hexagonal gallium nitride, Cd-for-Ga substitution (Cd_{Ga}), charge 0, spin 1/2, about Cs symmetry, nucleus: Ga with 4 N at 1.93 to 1.94 Å, 1.94 Å from the atom with the most spin, mean of 2 alike
functional: r2SCAN on HSE06 geometries
remark: the isotropic part lacks core polarization; in a test radical the isotropic part was over 25% off the all-electron value
isotropic ⁶⁹Ga hyperfine coupling a: -76.3 MHz
axial ⁶⁹Ga hyperfine coupling b (A∥ = a + 2b): 1.79 MHz